Simulation summary

## a-In–Ga–Zn–O with cation ratio In:Ga:Zn = 2:1:2, O atom (bonded to 2 In and 2 Zn; 3.37 Å from the defect) at interstitial H (charge -1; as H on metal; nearest metals Zn at 1.6 Å, Ga at 1.8 Å, In at 3.0 Å, Zn at 3.5 Å and In at 3.5 Å)
HSE06 on r2SCAN geometries results
remark: such values missed their lab check; a learned potential made the glass; usually not the lowest form at this charge; includes a lasting rearrangement of the glass
quadrupole coupling C_Q of ¹⁷O: 2.01 MHz

## amorphous InGaZnO4 (cooled at 270 K/ps), O atom (bonded to 1 In, 2 Ga and 1 Zn; to 1 In and 2 Ga without the defect; 3.67 Å from the defect) at an O vacancy holding one H (charge -1; as H on metal; the missing O was bonded to 1 In, 1 Ga and 2 Zn; nearest metals Ga at 1.9 Å, Zn at 2.1 Å, In at 2.3 Å, Ga at 2.4 Å and Zn at 2.5 Å)
LAK on r2SCAN geometries results
remark: such values missed their lab check; a learned potential made the glass; metals trap two of the electrons, and in HSE06 such forms are almost never as stable as charge +1
quadrupole coupling C_Q of ¹⁷O: 2.03 MHz

## amorphous In-Ga-Zn oxide (In:Ga:Zn = 1:1:2), O atom (bonded to 2 Ga and 1 Zn; 3.54 Å from the defect) at interstitial H (charge -1; as H on metal; nearest metals Ga at 1.6 Å, Zn at 2.1 Å, Ga at 2.6 Å, Zn at 2.7 Å and Ga at 3.1 Å)
LAK on r2SCAN geometries results
remark: such values missed their lab check; a learned potential made the glass; usually not the lowest form at this charge
quadrupole coupling C_Q of ¹⁷O: 4.33 MHz

## non-crystalline In-Zn oxide of metal composition In:Zn = 2:1, O atom (bonded to 2 In and 1 Zn at 1.95 to 2.11 Å), undefected host, quenched structure no. 2
HSE06 on r2SCAN geometries results
remark: such values missed their lab check; a learned potential made the glass
quadrupole coupling C_Q of ¹⁷O: 4.60 MHz

## a-In–Ga–Zn–O with cation ratio In:Ga:Zn = 2:1:1, O atom (bonded to 1 In and 3 Zn; 3.12 Å from the defect) at an O vacancy (charge 0; the missing O was bonded to 1 In, 1 Ga and 2 Zn; nearest metals In at 1.5 Å, Ga at 1.8 Å, Zn at 1.8 Å, Zn at 2.8 Å and Ga at 3.7 Å)
LAK on r2SCAN geometries results
remark: such values missed their lab check; a learned potential made the glass
quadrupole coupling C_Q of ¹⁷O: 1.80 MHz

## non-crystalline In-Zn oxide of metal composition In:Zn = 1:3, O atom (bonded to 2 In and 2 Zn; 3.92 Å from the defect) at an O vacancy holding one H (charge -1; as H on metal; the missing O was bonded to 1 In and 3 Zn; nearest metals Zn at 1.5 Å, Zn at 2.0 Å, Zn at 2.1 Å, In at 2.1 Å and In at 3.5 Å)
HSE06 on r2SCAN geometries results
remark: such values missed their lab check; a learned potential made the glass; it may ionize in a larger cell; metals trap two of the electrons, and in HSE06 such forms are almost never as stable as charge +1; the sign means little, as η is near 1
quadrupole coupling C_Q of ¹⁷O: -2.76 MHz

## amorphous In-Ga-Zn oxide (In:Ga:Zn = 5:1:6), O atom (bonded to 1 In, 1 Ga and 1 Zn; 2.70 Å from the defect) at an O vacancy holding one H (charge -1; as H on metal; the missing O was bonded to 1 In, 1 Ga and 2 Zn; nearest metals Zn at 1.9 Å, Ga at 1.9 Å, In at 2.2 Å, Zn at 2.3 Å and Zn at 3.4 Å)
LAK on r2SCAN geometries results
remark: such values missed their lab check; a learned potential made the glass; it may ionize in a larger cell; metals trap two of the electrons, and in HSE06 such forms are almost never as stable as charge +1
quadrupole coupling C_Q of ¹⁷O: 3.20 MHz

## a-Ga2O3, O atom (bonded to 3 Ga; 3.43 Å from the defect) at an O vacancy (charge 0; the missing O was bonded to 3 Ga; nearest metals Ga at 1.5 Å, Ga at 1.7 Å, Ga at 2.0 Å, Ga at 2.8 Å and Ga at 3.1 Å)
HSE06 on r2SCAN geometries results
remark: such values missed their lab check; a learned potential made the glass
quadrupole coupling C_Q of ¹⁷O: 6.46 MHz